r2SCAN gives Ta₅Mo₄Co [P4/mmm] a mean Bader basin volume V_Bader of Ta of 15.4 Å³, a mean Bader basin volume V_Bader of Mo of 17.6 Å³ and a mean Bader basin volume V_Bader of Co of 15.1 Å³.

r²SCAN+rVV10 predicts that C₆H₁₂O [Pc] has a second-order elastic constant C11 of 25.8 GPa, a second-order elastic constant C12 of 8.5 GPa, a second-order elastic constant C13 of 6.1 GPa, a second-order elastic constant C22 of 18.1 GPa, a second-order elastic constant C23 of 6.8 GPa and a second-order elastic constant C33 of 17.9 GPa.

HSE06 predicts that Na3BaEu2BiSb2 [Amm2] has a calculated bandgap of 1.23 eV.

r2SCAN gives LaScZn₂Al₂ [P-3m1] an unscreened Drude plasma energy of 3.85 eV, a minimum Drude plasma frequency over polarization directions of 2.39 eV, a lowest bulk plasmon energy of 13.09 eV, an opaque-surface solar absorptance α_sol of 46 %, a daylight transmission at 10 nm thickness of 26 % and a width of the hyperbolic frequency range of 0.00 eV.

r²SCAN+rVV10 predicts that DyZrSb [I4/mmm] has a 5d-projected electron count per Dy site in the occupied bands of 2.3, a barycentre of the filled part of the Dy 5d band referenced to the Fermi energy of -1.90 eV, a 4d-projected electron count per Zr site in the occupied bands of 3.2, a barycentre of the filled part of the Zr 4d band referenced to the Fermi energy of -1.49 eV, a 5s-projected electron count per Sb site in the occupied bands of 1.4 and a barycentre of the filled part of the Sb 5s band referenced to the Fermi energy of -9.96 eV.

r²SCAN+rVV10 gives DyI3 [C2/m] a valence-band hole effective mass at an angle of 13° to the reciprocal axis c* of 0.65 mₑ, a hole effective mass at 13 degrees from the crystallographic a direction of 1.8 mₑ and a hole effective mass along b of 4.0 mₑ.

r2SCAN gives ScAu₅ [P-62m] a position of the reflectivity dip of 490 nm and a reflectance R(λ_dip) of 40 %.

r²SCAN+U predicts that Zr2MoO6 [P-1] has a second-order elastic constant C24 of -2.7 GPa, a second-order elastic constant C25 of -5.3 GPa, a second-order elastic constant C26 of -9.1 GPa, a second-order elastic constant C34 of 41.8 GPa, a second-order elastic constant C35 of 11.7 GPa and a second-order elastic constant C36 of 2.3 GPa.